compound	space group	case	method	result
ordered Zn₀.₅Cd₀.₂₅Hg₀.₂₅Te₀.₅Se₀.₅	C2	-	hybrid DFT (HSE06)	formation enthalpy -0.59 eV per atom
PtTiTe₄	P3̄m1	Sb on the Pt site (Sb_Pt), on 1 of 4 sublattice sites	r2SCAN+D3(BJ)	unit-cell edge length a 3.921 Å; c-axis length 12.49 Å; average distance from the dopant site to its 6 nearest neighbors 2.891 Å; per-atom volume change ΔV/V_0 4.604 %
CrKS₂(101̄0) surface	P3̄m1	9.3 Å thick	HSE12	largest atomic spin magnetic moment 3.133 μ_B
HgSn₂S₃(100) surface	I4/mmm	7.9 Å thick	HSE03+SOC	calculated smallest direct gap 1.743 eV